Simulation summary

r2SCAN+rVV10 shifted to the HSE06 gap predicts that Tc6Cs4S13 (C2/c, no. 15) has a n(0) of 2.84, an ε∞ of 8.05, a 589 nm refractive index of 3.55, a long-wavelength birefringence of 0.108, a Δn(589 nm) of 0.408 and an optical absorption edge at 1 μm⁻¹ (direct transitions only) of 1.76 eV.

r2SCAN+rVV10 gives PdSr2 (C2/m, no. 12) a density of states at the Fermi level of 0.51 per eV per atom.

r2SCAN+rVV10 gives NpBaNa2Br8 (P2/m, no. 10) a Np–Br nearest-neighbor distance of 2.76 Å, a Na–Br nearest-neighbor distance of 2.85 Å and a Ba–Br nearest-neighbor distance of 3.07 Å.

r²SCAN predicts that Ti2AlCa3Si3O14F (P-1, no. 2) has a hole effective mass mh* at 6° to the [110] axis of 5.5 m_0, a hole effective mass mh* at 15° to the [1−10] axis of 7.3 m_0 and a hole effective mass mh* at 13° from the (001) normal of 17 m_0.

r²SCAN gives Ir2Ca8Sr (C2/m, no. 12) a density of states at the Fermi level of 0.65 per eV per atom.

r²SCAN gives Al6Fe6Nb (Immm, no. 71) an EFG tensor eigenvalue Vzz for Nb of -1.89 ×10²¹ V/m², an EFG asymmetry (Nb) of 0.74, a size of the Nb NMR quadrupolar coupling CQ of 14.6 MHz and a frequency of the uppermost Nb NQR line of 2.33 MHz.

r2SCAN+rVV10 gives ZnTlI3 (P1, no. 1) a mean atomic volume of 39 Å3/atom.

r²SCAN predicts that EuCm3(PO4)4 (Cm, no. 8) has a hole effective mass mh* at 11° to the [101] axis of 11 m_0 and a hole effective mass mh* at 11° to the [10−1] axis of 36 m_0.

r2SCAN+rVV10 gives RbKPdS2 (Imm2) a formation energy per atom of -1.1 eV/atom.

HSE06 predicts that AuRbH2F8 (C2/m, no. 12) has a computed min. direct gap of 4.34 eV, a computed band-gap energy (incl. SOC) of 4.35 eV and a computed Eg^dir (with SOC) of 4.36 eV.

r²SCAN predicts that NiSrAs (P-6m2, no. 187) has a reflection dip wavelength λ_dip of 610 nm and a reflectance at the dip minimum of 43 %.

r²SCAN gives AgRbC2 (P4/mmm, no. 123) a VB1–VB2 splitting of 0.00 eV.